{"compound": "GaYGe (11-20) surface", "space_group": "P3m1, trigonal", "system": "film thickness 6.2 Å", "method": "hybrid DFT (HSE06)", "calculated band gap [eV]": 0.0}
{"compound": "Nb5Te4", "space_group": "I4/m", "method": "SOGGA", "remark": "doubtful: it includes the strain energy of another functional's geometry", "energy of formation [eV per atom]": -0.4}
{"compound": "AlCu2Ni", "space_group": "I4/mmm, tetragonal", "method": "hybrid DFT (HSE06)", "calculated band gap [eV]": 0.0}
{"compound": "ZnAgHf (10-10) surface", "space_group": "P-62m, hexagonal", "system": "film thickness 20.1 Å", "method": "BEEF-vdW", "work function [eV]": 4.3}
{"compound": "Mo2C", "space_group": "Pnnm, orthorhombic", "method": "optB88-vdW", "density of states within about 0.2 eV of the Fermi level [states/eV per atom]": 0.572}
{"compound": "Al2TaSr3O9", "space_group": "P-3m1, trigonal", "system": "Ge on the Al site, sublattice concentration 1/6", "method": "r²SCAN+rVV10", "density of states within about 0.4 eV of the Fermi level [states/eV per atom]": 0.299}
{"compound": "Zn3PdY3Si2 (10-10) surface", "space_group": "P-62m, hexagonal", "system": "film thickness 5.9 Å", "method": "hybrid DFT (HSE06)", "density of states within about 0.2 eV of the Fermi level [states/eV per atom]": 0.388}
{"compound": "MnSrSb2 (100) surface", "space_group": "P4/nmm, tetragonal", "system": "film thickness 8.7 Å", "method": "BLYP", "remark": "not the ground state", "density of states within about 0.2 eV of the Fermi level [states/eV per atom]": 0.677, "spin polarisation near the Fermi level [%]": 6.28, "largest spin moment on one atom [μB]": 3.046}
{"compound": "Mo2WSTe5", "space_group": "Cm, monoclinic", "method": "rev-vdW-DF2", "energy of formation [eV per atom]": -0.3}
{"compound": "Nb6CN2", "space_group": "P312, trigonal", "system": "O on the N site (site 2 of 2), sublattice concentration 1/6", "method": "DFT (PBEsol)", "substitution energy [eV]": -0.9}
{"compound": "BiCaBaBr", "space_group": "R-3m, rhombohedral", "system": "neutral vacant Ca site, calculated in a cell of 32 atoms", "method": "DFT (PBEsol)", "calculated widest gap near the Fermi level [eV]": 1.454, "calculated gap between filled and empty levels [eV]": 0.086}
{"compound": "GaAlBAs3", "space_group": "Imm2", "system": "(010) surface, 11.3 Å film", "method": "hybrid DFT (HSE06)", "electron affinity [eV]": 4.4}
{"compound": "Pb6STe5", "space_group": "P-1, triclinic", "system": "neutral vacant Pb site (next to 2 S and 4 Te), calculated in a cell of 24 atoms", "method": "DFT (r2SCAN)", "mean outward shift of the defect site's first shell of neighbours [Å]": 0.070, "largest shift of a host atom [Å]": 0.289}
{"compound": "CrTiLiKSe4", "space_group": "P2/m, monoclinic", "method": "DFT (r2SCAN)", "volume [Å³ per atom]": 22}
{"compound": "BiZn2Y5", "space_group": "I4/mcm, tetragonal", "system": "Pd on the Zn site, sublattice concentration 1/8", "method": "hybrid DFT (HSE06)", "remark": "doubtful: it includes the strain energy of another functional's geometry", "substitution energy [eV]": -1.4}
{"compound": "GaIr2Mg2", "space_group": "P4/mbm, tetragonal", "system": "neutral vacant Mg site, relative to the pure elements, supercell of 40 atoms", "method": "hybrid DFT (HSE06)", "remark": "doubtful: it includes the strain energy of another functional's geometry", "defect formation energy [eV]": 2.6}
{"compound": "Zn2Pd5Si", "space_group": "Pbam, orthorhombic", "system": "In on the Zn site, sublattice concentration 1/8", "method": "DFT (PBEsol)", "density of states within about 0.4 eV of the Fermi level [states/eV per atom]": 0.298}
{"compound": "Th3P4-type La3Se4", "system": "I on the Se site, sublattice concentration 1/16", "method": "PET-OMat-S (machine-learned potential)", "substitution energy [eV]": 1.7}
{"compound": "Ga2Mo3TiC2", "space_group": "P3m1, trigonal", "method": "DFT (r2SCAN)", "density of states within about 0.4 eV of the Fermi level [states/eV per atom]": 0.464}
{"compound": "K2TeI3Br", "space_group": "Fmm2, orthorhombic", "method": "DFT (r2SCAN)", "hole mass (harmonic mean over directions) [m_e]": 2.604, "shear modulus (Hill average) [GPa]": 4.81, "Young's modulus (Hill average) [GPa]": 12.43, "energy of mixing from K2TeI4 and K2TeBr4 in the I4/mmm structure [meV/atom]": 5.260, "Poisson's ratio (Hill average)": 0.291, "longitudinal speed of sound in a polycrystal [km/s]": 2.101}
{"compound": "triclinic NbBiO4", "system": "Ag on the Bi site (6-fold site), sublattice concentration 1/4", "method": "DFT (PBEsol)", "substitution energy [eV]": 4.3}
{"compound": "La6PSb5", "space_group": "C2/m, monoclinic", "method": "PET-OMat-S (machine-learned potential)", "bulk modulus [GPa]": 53}
{"compound": "HgP2 (11-20) surface", "space_group": "Cm, monoclinic", "system": "film thickness 6.7 Å", "method": "HISS+SOC", "remark": "doubtful: the gap is so narrow that the bands may be crossed or inverted", "calculated smallest direct gap [eV]": 0.259}
{"compound": "CrBaS3 (10-10) surface", "space_group": "P63/mmc, hexagonal", "system": "film thickness 11.4 Å", "method": "DFT (r2SCAN)", "density of states within about 0.2 eV of the Fermi level [states/eV per atom]": 0.538, "spin polarisation near the Fermi level [%]": 83.72, "largest spin moment on one atom [μB]": 2.379}
{"compound": "SnFeMn2 (110) surface", "space_group": "F-43m, cubic", "system": "film thickness 8.4 Å", "method": "rMS-RPBEl", "calculated band gap [eV]": 0.0}
{"compound": "Sn2Pd6Te", "space_group": "P-62m, hexagonal", "system": "Fe on the Pd site (13-fold site), sublattice concentration 1/18", "method": "r²SCAN+rVV10", "density of states within about 0.4 eV of the Fermi level [states/eV per atom]": 0.380, "spin polarisation near the Fermi level [%]": -5.73, "net spin moment of the cell [μB]": 2.407, "largest spin moment on one atom [μB]": 2.973}
{"compound": "In2MgGeO6", "space_group": "R3, rhombohedral", "system": "N on the O site (site 2 of 2), sublattice concentration 1/24", "method": "DFT (PBEsol)", "net spin moment of the cell [μB]": 1, "largest spin moment on one atom [μB]": 0.597}
{"compound": "rocksalt MgSe", "system": "Na on the Mg site, sublattice concentration 1/27", "method": "mBEEF", "calculated widest gap near the Fermi level [eV]": 2.667, "calculated gap between filled and empty levels [eV]": 0.000, "measured": "undoped MgSe (zinc blende, F-43m): band gap = 4.05 eV (300 K)"}
{"compound": "Zn2Ba2O2SeTe (11-20) surface", "space_group": "P3m1, trigonal", "system": "film thickness 8.4 Å", "method": "hybrid DFT (HSE06)", "mean distance to the nearest neighbour [Å]": 2.161, "distance between the film's outermost nuclei [Å]": 7.060, "shortest distance between two atoms [Å]": 1.837}
{"compound": "Ca5PdAu4", "system": "(110) film, about 8 Å thick, with Cu for the outermost Au", "method": "DFT (r2SCAN)", "density of states within about 0.2 eV of the Fermi level [states/eV per atom]": 0.538}
{"compound": "Mo6VTa9", "space_group": "Cm, monoclinic", "system": "near configuration", "method": "DFT-LDA", "remark": "doubtful: it includes the strain energy of another functional's geometry", "interaction energy of the pair (negative for attraction) [eV]": -0.060}
{"compound": "NiTiSc", "space_group": "Pnma, orthorhombic", "method": "DFT (PBEsol)", "energy of formation [eV per atom]": -0.4}